Calculated properties

Within PBEsol, ScInN2 [Pmc21] is found to have a ΔHf of -0.89 eV/atom.
Within PBEsol, Cu8Sn [No. 139] (remark: doubtful) is found to have a N(E) within ~0.2 eV of EF of 0.277 states/eV per atom.
Within PBEsol, Ni3P [No. 1] is found to have a N(E) within ~0.4 eV of EF of 0.634 states/eV per atom.
A neutral vacant In site (site 8 of 8) in In4P3As [No. 6] (32-atom cell, chemical potentials of the pure elements) was studied in BEEF-vdW (remark: doubtful: it includes the strain energy of another functional's geometry), where its defect formation energy equals 3.11 eV.
Se substituting for Bi in Li2Ba2SbBi [P-6m2] (1 in 4) was studied in r2SCAN+D3(BJ)+SOC, where its substitution energy E_sub equals -1.00 eV.
Within PET-OMat-S (machine-learned potential), neutral Ca on the Sb site in Ca2Pt3Sb [No. 166] (24-atom cell, chemical potentials of the pure elements) is found to have a defect formation energy of 1.33 eV.
Neutral Ga on the Sn site in LaCu2GaSn [No. 129] (30 atoms per supercell) was studied in PBEsol, where its N(E) within ~0.4 eV of EF equals 0.476 states/eV per atom.
Rb3RhH6 [No. 225] was studied in HSE06, where its calculated bandgap equals 4.53 eV.
Within PBEsol, a (110) thin film of Y8RuCu2 (film thickness ~10 Å, plane indexed on the ordered lattice, Lu replacing the outermost Y atoms) is found to have an average nearest-neighbor distance ⟨dNN⟩ of 2.726 Å, a height difference Δz between the highest and lowest atoms of 8.841 Å and a distance from a substituted site to the nearest host atom in the film of 2.584 Å.
Within HSE06, O substituting for N (site 3 of 3) in Ti8Al2CN5 [P-3m1] (20% O) is found to have a N(E) within ~0.4 eV of EF of 0.265 states/eV per atom.
The (110) surface of Rh4PtGa5 [P4/mmm] (4.1 Å film) was studied in LDA (remark: doubtful: it includes the strain energy of another functional's geometry), where its surface formation energy equals 1.91 J/m².
Within MS1, Mg5Rh4Pd [P4/mmm] (remark: doubtful: it includes the strain energy of another functional's geometry) is found to have a ΔHf of -0.53 eV/atom.
The (010) surface of Ga4Se3Te3 [Cm] (6.1 Å film) was studied in HSE06, where its calculated lowest direct band-gap energy E_dir equals 2.234 eV.
A (001) film of MgLa3Al (about 11 Å thick ({110} on the underlying tetragonal axes)) was studied in WC, where its WF equals 2.65 eV.
Within LDA, CoTeI [Pmmn] is found to have a N(E) within ~0.4 eV of EF of 0.943 states/eV per atom.
Sc3SnO [No. 127] was studied in BEEF-vdW, where its N(E) within ~0.2 eV of EF equals 0.795 states/eV per atom.
S substituting for Se in a sheet of GaSe (1 in 18) was studied in PBEsol, where its E_vac − E_VBM equals 5.90 eV.
Within PET-OMat-S (machine-learned potential), BaSr3Ni2O8 [No. 38] is found to have a B0 of 93 GPa.
Within SevenNet-0 (machine-learned potential), a neutral Cu interstitial in Ba2SrReO6 [C2/m] (30-atom cell, from the pure elements) is found to have a defect formation energy of 3.03 eV.
The (11-20) surface of Sr2AsCl [No. 166] (8.9-Å-thick slab) was studied in HSE06, where its average nearest-neighbor distance ⟨dNN⟩ equals 2.967 Å, its extent of the slab's atomic coordinates along the surface normal equals 6.999 Å and its shortest nearest-neighbor distance equals 2.948 Å.
Within HSE03, the (100) surface of In4AlP4As [I-4m2] (4.1 Å film) (remark: doubtful: it includes the strain energy of another functional's geometry) is found to have a surface formation energy of 0.55 J/m².
Within HSE06, a neutral Li interstitial in CaInGaF6 [P312] (27-atom cell) is found to have a calculated largest Eg near the Fermi energy of 1.643 eV, a calculated ε(lowest unoccupied) − ε(highest occupied) of 1.423 eV, a net magnetic moment of the simulation cell (spin only) of 1 μB and a maximum local spin moment of 0.130 μB.
Within rev-vdW-DF2, Ga2Te5 [No. 36] is found to have a volume of 32.1 Å³/atom.
Mo2CoNi [I4/mmm] was studied in PBEsol+DMFT, where its calculated bandgap equals 0.00 eV.
Within PET-OMat-S (machine-learned potential), the (100) surface of La2RuZn4 [No. 129] (7.1-Å-thick slab) is found to have a surface formation energy of 0.87 J/m².
Within mBEEF, HfTiTa2Se8 [No. 2] (remark: doubtful: it includes the strain energy of another functional's geometry) is found to have a ΔHf of -0.96 eV/atom.
MnAsSe2S2 [No. 2] was studied in r2SCAN+rVV10, where its volume equals 20.8 Å³/atom.
Within vdW-DF2, the (11-20) surface of CsRhSe2 [P-3m1] (9.7 Å film) is found to have a surface formation energy of 0.39 J/m².
Zn at the Cd position in AgCuCdSiSe4 [No. 82] (on 1 of 4 sublattice sites) was studied in M11, where its calculated largest Eg near the Fermi energy equals 5.901 eV and its calculated ε(lowest unoccupied) − ε(highest occupied) equals 5.901 eV.
Within MS0, a neutral vacant Si site (site 2 of 5) in Sn2Si5C4Ge3 [No. 1] (28-atom cell, chemical potentials of the pure elements) (remark: doubtful: it includes the strain energy of another functional's geometry) is found to have a defect formation energy of 0.40 eV.
Within r2SCAN, the (001) surface of CrAu8Ag2 [No. 2] (7.6-Å-thick slab) (remark: not the ground state) is found to have a WF of 4.77 eV.
A neutral vacant W site (site 2 of 4) in W4STe7 [No. 8] (24-atom cell, chemical potentials of the pure elements) was studied in rVV10, where its defect formation energy equals 1.84 eV.